Nb2WCN2 (Amm2), (010) surface, 5.9 Å film by PBE -> density of states within about 0.2 eV of the Fermi level 0.519 states/eV per atom
cubic Pd (palladium) (Fm-3m), (111) face, 17.9 Å thick film by RPBE -> density of states within about 0.2 eV of the Fermi level 2.196 states/eV per atom
(001)-oriented orthorhombic ordered W0.5Mo0.5 surface (Imma), 8.9 Å thick film by LDA (VWN) -> density of states within about 0.2 eV of the Fermi level 0.868 states/eV per atom
cubic lanthanum dihydride by r2SCAN -> density of states within about 0.2 eV of the Fermi level 0.294 states/eV per atom, mean Fermi velocity 5.472 10⁵ m/s
(100)-oriented Cu2Sb-type manganese aluminum germanide surface, 7.7 Å thick film by PBE -> density of states within about 0.2 eV of the Fermi level 0.639 states/eV per atom, spin polarisation near the Fermi level -11.74 %, largest spin moment on one atom 2.655 μB
TaP (P-6m2), (11-20) surface, 8.2 Å film by PBEsol (remark: doubtful) -> density of states within about 0.2 eV of the Fermi level 0.483 states/eV per atom
RuNi3 (Pmmn), (100) surface, 8.2 Å film by PBEsol -> density of states within about 0.2 eV of the Fermi level 1.733 states/eV per atom
güggenite (MgCu2O3), (010) face, 9.5 Å thick film by PBE -> density of states within about 0.2 eV of the Fermi level 0.443 states/eV per atom, largest spin moment on one atom 0.321 μB
Au (Fm-3m) by PBE+D3(BJ) -> density of states within about 0.2 eV of the Fermi level 0.294 states/eV per atom, mean Fermi velocity 13.23 10⁵ m/s
(110)-oriented zinc blende gallium bismuthide surface, 11.2 Å thick film by PBEsol (remark: doubtful) -> density of states within about 0.2 eV of the Fermi level 0.048 states/eV per atom
WZrSi2, slab model of the (010) surface, ~10 Å thick, indexed on the ordered crystal's axes by revPBE -> density of states within about 0.2 eV of the Fermi level 0.674 states/eV per atom
(110)-oriented tetragonal Ti2PdZn surface (P4/mmm), 9.0 Å thick film by PBEsol -> density of states within about 0.2 eV of the Fermi level 1.511 states/eV per atom
WReCo2P2 (Pmn21), (100) surface, 3.8 Å film by PBE -> density of states within about 0.2 eV of the Fermi level 1.105 states/eV per atom
TiSnS2Se2 (C2/m), sheet, 2 layers by PBEsol -> density of states within about 0.2 eV of the Fermi level 0.244 states/eV per atom
gray antimony (Sb) by PBE+D4 (remark: doubtful) -> density of states within about 0.2 eV of the Fermi level 0.062 states/eV per atom
FeMoAs2 (Pmn21), (100) surface, 8.4 Å film by PBE -> density of states within about 0.2 eV of the Fermi level 0.811 states/eV per atom, spin polarisation near the Fermi level -32.87 %, largest spin moment on one atom 2.269 μB
(0001)-oriented 4H-silver surface, 4.7 Å thick film by PBE+D3(BJ) -> density of states within about 0.2 eV of the Fermi level 0.300 states/eV per atom
(0001)-oriented hexagonal Ti3Ag surface (P63/mmc), 9.6 Å thick film by LDA -> density of states within about 0.2 eV of the Fermi level 1.708 states/eV per atom
TaW (Cmmm), (010) surface, 6.9 Å film by RPBE -> density of states within about 0.2 eV of the Fermi level 0.959 states/eV per atom
HfZrNbN3 (P3m1), (11-20) surface, 8.0 Å film by r2SCAN -> density of states within about 0.2 eV of the Fermi level 0.463 states/eV per atom
(010)-oriented orthorhombic VGeSn surface (Fdd2), 4.5 Å thick film by PBEsol -> density of states within about 0.2 eV of the Fermi level 0.787 states/eV per atom, largest spin moment on one atom 0.000 μB
Te (tellurium), slab model of the (10-11) surface, thickness ≈ 15 Å, S substituted for the outermost Te by PBEsol -> density of states within about 0.2 eV of the Fermi level 0.435 states/eV per atom
(11-20)-oriented trigonal CoPtNi surface (P3m1), 6.6 Å thick film by PBE -> density of states within about 0.2 eV of the Fermi level 1.189 states/eV per atom, spin polarisation near the Fermi level -62.05 %, largest spin moment on one atom 2.023 μB
monteponite (cadmium oxide), (001) face, 9.6 Å thick film by PBE -> density of states within about 0.2 eV of the Fermi level 0.066 states/eV per atom
C49 TiSi2 (Cmcm), (001) surface, 8.9 Å film by PBE -> density of states within about 0.2 eV of the Fermi level 0.344 states/eV per atom
FeCo6 (R-3m), (11-20) surface, 4.9 Å film by PBEsol -> density of states within about 0.2 eV of the Fermi level 1.171 states/eV per atom, spin polarisation near the Fermi level -68.73 %, largest spin moment on one atom 2.894 μB
(11-20)-oriented rhombohedral Hf4C3N surface (R-3m), 4.9 Å thick film by PBE -> density of states within about 0.2 eV of the Fermi level 0.493 states/eV per atom
RuCoNiGe6 (Imm2) by PBEsol -> density of states within about 0.2 eV of the Fermi level 0.437 states/eV per atom
trigonal ZrSeTe (P-3m1), two-dimensional (2D) nanosheet, thickness of 2 layers by PBE+D2 -> density of states within about 0.2 eV of the Fermi level 0.243 states/eV per atom
(11-20)-oriented hexagonal LiCuPb surface (P63/mmc), 4.7 Å thick film by r2SCAN -> density of states within about 0.2 eV of the Fermi level 0.516 states/eV per atom
AgAl3, (010) film, about 12 Å thick ({110} on the underlying cubic axes), with Cu for the outermost Ag by r2SCAN+rVV10 (remark: doubtful) -> density of states within about 0.2 eV of the Fermi level 0.409 states/eV per atom
(110)-oriented monoclinic Li2ScAg2 surface (C2/m), 10.4 Å thick film by revPBE -> density of states within about 0.2 eV of the Fermi level 0.556 states/eV per atom